Simulation summary

Zr$_3$O in P6$_3$22, #182, uniaxial strain ε = -1.5% along [11$\bar{2}$0]; DFT-PBEsol; density of states within about 0.2 eV of the Fermi level: 0.705 states/eV per atom; energy relative to the unstrained cell: 1.776 meV/atom; uniaxial stress, positive in tension: -2.047 GPa
PdNiSi$_2$ in P2$_1$, #4, uniaxial strain ε = -0.75% along [001]; DFT-PBEsol; density of states within about 0.2 eV of the Fermi level: 0.310 states/eV per atom; energy relative to the unstrained cell: 0.175 meV/atom
delta-titanium dihydride; DFT-r2SCAN (remark: doubtful: the average over energy may be far from the value at the Fermi level itself, and can even change the other way); density of states within about 0.2 eV of the Fermi level: 0.556 states/eV per atom
Ni$_3$GeSi in Cmcm, #63, [001], [100] shear strain component = +4.5%; LAK; density of states within about 0.2 eV of the Fermi level: 0.403 states/eV per atom
MoPtSi in I4mm, #107; DFT-PBEsol; density of states within about 0.2 eV of the Fermi level: 0.879 states/eV per atom; mean Fermi velocity: 3.865 10⁵ m/s
NiAs$_2$Se$_6$ in P$\bar{3}$1m, #162; AM05; density of states within about 0.2 eV of the Fermi level: 0.793 states/eV per atom
Pt$_2$Cu$_3$Al$_5$ in P4/mmm, #123; DFT-PBE (remark: doubtful); density of states within about 0.2 eV of the Fermi level: 0.296 states/eV per atom
CoVSe$_4$ in Cmmm, #65, in the CoVS$_4$ lattice; PW91; density of states within about 0.2 eV of the Fermi level: 0.632 states/eV per atom
orthorhombic nickel monosilicide in Pnma, #62, -1.6% biaxial strain parallel to (010); DFT-r2SCAN; density of states within about 0.2 eV of the Fermi level: 0.227 states/eV per atom
Y$_4$PSe$_3$ in Pm$\bar{3}$m, #221, in the Y$_4$PTe$_3$ lattice; DFT-PBE (remark: doubtful); density of states within about 0.2 eV of the Fermi level: 0.575 states/eV per atom
Cu$_2$PbNP in P4/mmm, #123; DFT-r2SCAN; density of states within about 0.2 eV of the Fermi level: 0.620 states/eV per atom
InLiO in P4/mmm, -0.75% biaxial strain in the (001) plane; DFT-r2SCAN; density of states within about 0.2 eV of the Fermi level: 0.121 states/eV per atom; energy relative to the unstrained cell: 1.059 meV/atom; mean in-plane stress, positive in tension: -1.320 GPa
TiTaAl$_6$ in C2/m, #12, +1% biaxial strain parallel to (001); optB88-vdW; density of states within about 0.2 eV of the Fermi level: 0.308 states/eV per atom
FeCoNi in P3m1, #156; DFT-PBEsol (remark: doubtful); density of states within about 0.2 eV of the Fermi level: 1.276 states/eV per atom
TaWS$_2$Se$_2$ in P3m1, #156, +0.75% biaxial strain parallel to (0001); rVV10 (remark: doubtful: the average over energy may be far from the value at the Fermi level itself, and can even change the other way); density of states within about 0.2 eV of the Fermi level: 0.468 states/eV per atom
WMoSe$_6$ in P4/mmm, #123; DFT-r2SCAN (remark: doubtful); density of states within about 0.2 eV of the Fermi level: 0.676 states/eV per atom
Mo in Im-3m; DFT-PBE; density of states within about 0.2 eV of the Fermi level: 0.639 states/eV per atom; mean Fermi velocity: 7.756 10⁵ m/s; shear modulus (Hill average): 120.9 GPa; Young's modulus (Hill average): 313.7 GPa; elastic constant C11: 458.7 GPa; elastic constant C12: 156.5 GPa [measured: shear modulus = 125.6 GPa (bcc, polycrystal, 298 K), Young's modulus = 324 GPa (wire), C11 = 440.8 GPa (bcc, single crystal, 298 K), C12 = 172 GPa (bcc, single crystal, 300 K, adiabatic)]
WN in P63mc; DFT-r2SCAN; density of states within about 0.2 eV of the Fermi level: 0.662 states/eV per atom; mean Fermi velocity: 4.120 10⁵ m/s
MgZrRuSn in F$\bar{4}$3m, #216; DFT-r2SCAN; density of states within about 0.2 eV of the Fermi level: 0.387 states/eV per atom; mean Fermi velocity: 3.311 10⁵ m/s
Ba$_2$PdHgO$_4$ in P4/mmm, #123; DFT-PBE (remark: doubtful); density of states within about 0.2 eV of the Fermi level: 0.251 states/eV per atom
OsIrSe$_4$ in P2/m, #10; DFT-r2SCAN; density of states within about 0.2 eV of the Fermi level: 0.942 states/eV per atom
Pt$_2$Te$_3$ in R$\bar{3}$m, #166, uniaxial strain ε = +1.2% along [0001]; DFT-PBE; density of states within about 0.2 eV of the Fermi level: 0.278 states/eV per atom
TaSi$_2$C$_3$ in Imm2, #44, +3% biaxial strain parallel to (001); DFT-r2SCAN; density of states within about 0.2 eV of the Fermi level: 0.187 states/eV per atom
Zn$_4$SSe$_3$ in Pmm2, #25; DFT (LDA); density of states within about 0.2 eV of the Fermi level: 0.182 states/eV per atom
B2 nickel monoaluminide, at 4 GPa; DFT-PBE; density of states within about 0.2 eV of the Fermi level: 0.414 states/eV per atom; mean Fermi velocity: 7.366 10⁵ m/s
PtMoTe$_4$ in P2/m, #10, at 1 GPa; optB88-vdW; density of states within about 0.2 eV of the Fermi level: 0.709 states/eV per atom
MgIn3 in P4/mmm, started as Cmmm; PBE+D3(BJ); density of states within about 0.2 eV of the Fermi level: 0.441 states/eV per atom; energy relative to the P4/mmm structure: 0.00 meV/atom
MoGeSi in I4mm, #107, +1.5% axial strain along [001] at fixed cross-section; DFT (LDA); density of states within about 0.2 eV of the Fermi level: 0.150 states/eV per atom; mean Fermi velocity: 4.413 10⁵ m/s
layered LiMoO$_2$ in R$\bar{3}$m, #166; DFT-PBE; density of states within about 0.2 eV of the Fermi level: 0.257 states/eV per atom; mean Fermi velocity: 6.347 10⁵ m/s
VSe2, sheet; WC (remark: doubtful); density of states within about 0.2 eV of the Fermi level: 0.707 states/eV per atom; largest spin moment on one atom: 0.256 μB
Sr$_2$SnNbO$_6$ in P4/mmm, #123; DFT-PBEsol; density of states within about 0.2 eV of the Fermi level: 0.323 states/eV per atom
dyscrasite (Ag$_3$Sb) in Pmm2, #25, +2% axial strain along [001] at fixed cross-section; DFT-r2SCAN; density of states within about 0.2 eV of the Fermi level: 0.281 states/eV per atom; mean Fermi velocity: 9.306 10⁵ m/s; energy relative to the unstrained cell: 2.352 meV/atom; uniaxial stress, positive in tension: 1.848 GPa